| Compound | Symmetry | Theory | Result |
|---|---|---|---|
| C28H22N2O18Sm2 | P-1 | r2SCAN+rVV10 | mean Bader charge (N) -1.38 e; mean Bader charge (H) 0.30 e; mean Bader charge (Sm) 2.33 e; mean Bader charge (C) 0.51 e; mean Bader charge (O) -1.27 e |
| La3Ni2In4 | C2/m, no. 12 | r2SCAN | volume 25 Å³ per atom |
| AgPd2(PO4)2 | Fddd, no. 70 | r2SCAN | field gradient Vzz (Ag) 5.81 ×10²¹ V/m²; field gradient's asymmetry (Ag) 0.99; field gradient Vzz (P) 1.73 ×10²¹ V/m²; field gradient's asymmetry (P) 0.68 |
| AgVF6 | R-3m, no. 166 | r2SCAN | mean Bader charge (Ag) 0.93 e; mean Bader charge (V) 2.62 e; mean Bader charge (F) -0.59 e |
| La8PtIn2 | C2/m, no. 12 | r2SCAN | interband ε2 (0.5 eV) 74; interband ε2 (0.75 eV) 56; interband ε2 (1 eV) 42; interband ε2 (1.25 eV) 35; interband ε2 (1.5 eV) 34; interband ε2 (2 eV) 24 |
| Bi2MgMnS4Br2 | C2/m | r2SCAN | net moment 0.0 μB per atom |
| SrNiCuSi | P63mc, no. 186 | r2SCAN | energy of formation -0.4 eV per atom |
| Sc3RuAu2 | P4/mmm, no. 123 | r2SCAN | permittivity at 633 nm (ε1) -1.3; permittivity at 633 nm (ε2) 12 |
| Sc2Ni2Ga | Immm | r2SCAN | states at the Fermi level 0.57 per eV per atom |
| SbAs3 | Pmm2 | r2SCAN | absorption of a small sphere in water (400 to 700 nm) 6.9 μm²/μm³; absorption of a small sphere in water (700 to 1350 nm) 2.5 μm²/μm³ |
| ordered Co3Ge0.5Si0.5 | P4/mmm, no. 123 | r2SCAN | field gradient Vzz (Ge) 0.18 ×10²¹ V/m²; field gradient's asymmetry (Ge) 0.00; quadrupole coupling size (Ge) 0.839 MHz; highest NQR line (Ge) 0.140 MHz; field gradient Vzz (Si) 0.00 ×10²¹ V/m² |
| Y4MgPd5 | P4/mmm, no. 123 | r2SCAN | mean Bader basin volume (Y) 15.3 Å³; mean Bader basin volume (Mg) 6.3 Å³; mean Bader basin volume (Pd) 27.2 Å³ |